{"formula": "Li2Ta5Ru3Ir3Al2Sn3", "sg": "C2", "case": "(10-1) surface", "xc": "DFT (r2SCAN)", "remark": "may be polar", "surface energy [J/m²]": 2.32}
{"formula": "(010) LiAgZn₄Al₂O₈ surface", "sg": "Pc, monoclinic", "xc": "DFT (r2SCAN)", "surface energy [J/m²]": 0.83}
{"formula": "Sc3ZrP4", "sg": "Pm-3m", "case": "(100) surface", "xc": "DFT (r2SCAN)", "surface energy [J/m²]": 0.85}
{"formula": "(001) Ag₂HgGeSe₃S surface", "sg": "Cm, monoclinic", "xc": "r2SCAN+rVV10", "remark": "may be polar", "surface energy [J/m²]": 0.85}
{"formula": "CsAgTe", "sg": "R-3", "case": "(3-1-21) surface", "xc": "r2SCAN+rVV10", "remark": "perhaps lowered by a distortion", "surface energy [J/m²]": 0.29}
{"formula": "CsTl3F4", "sg": "Pm", "case": "(101) surface", "xc": "r2SCAN+rVV10", "surface energy [J/m²]": 0.25}
{"formula": "(210) Ag₈PbMg₂₅In₆Te₄₀ surface", "sg": "P4̄, tetragonal", "xc": "r2SCAN+rVV10", "remark": "may be polar", "surface energy [J/m²]": 0.50}
{"formula": "Ta2O5", "sg": "Fm-3m", "case": "(210) surface", "xc": "DFT (r2SCAN)", "surface energy [J/m²]": 1.09}
{"formula": "(001) Cs₂Ge₂SiO₇ surface", "sg": "C2, monoclinic", "xc": "r2SCAN+rVV10", "surface energy [J/m²]": 0.26}
{"formula": "(101) Nb₁₀O₂₃ surface", "sg": "C2/m, monoclinic", "xc": "DFT (r2SCAN)", "surface energy [J/m²]": 0.89}
{"formula": "Zr2Fe3Ni", "sg": "P63/mmc", "case": "(11-21) surface", "xc": "DFT (r2SCAN)", "surface energy [J/m²]": 2.35}
{"formula": "Cu(NO3)2", "sg": "P41212", "case": "(203) surface", "xc": "r2SCAN+U+rVV10", "surface energy [J/m²]": 0.02}